First-principles data

[r2SCAN] tantalum silicide Ta2Si (space group I4/mcm, #140), nickel-for-silicon substitution, 1 in every 8 substituted: ΔE_sub = 0.38 eV
[PBE] BaSr2Ti3O9 (space group P-3m1): unit cell dimension a = 5.621 Å, length of lattice vector c = 6.876 Å
[PBE] manganese silver iridium nitride Mn9Ag2IrN3 (space group P-3m1, #164): ρ = 8.340 g/cc, nearest-neighbor distance averaged over all atoms = 2.144 Å, unit cell dimension a = 5.617 Å, length of lattice vector c = 6.882 Å, mean separation ⟨d⟩ between iridium and its 12 closest neighbors = 2.778 Å, mean separation ⟨d⟩ between silver and its 12 closest neighbors = 2.826 Å
[PBEsol] MoSiC2 (space group P63mc), (10-10) surface, 10.7 Å film: surface energy per unit area = 1.78 J/m²
[r2SCAN] Rb-Bi compound Rb3Bi (space group P63/mmc, #194), (0001) face, 17.4 Å thick film: computed electronic band gap = 0.29 eV
[optB86b-vdW] galena (PbS) (space group Fm-3m), (110) surface, 10.4 Å film (remark: doubtful: it includes the strain energy of another functional's geometry): surface energy per unit area = 0.70 J/m²
[LDA] In2GaP2As (space group Imm2, #44): computed electronic band gap = 0.54 eV
[PBE] Sn3GeS2Se6, 2D sheet (remark: doubtful: it includes the strain energy of another functional's geometry): ΔE_mix vs. isostructural 2D Sn2SSe3 and 2D Ge2SSe3 = 10.40 meV atom⁻¹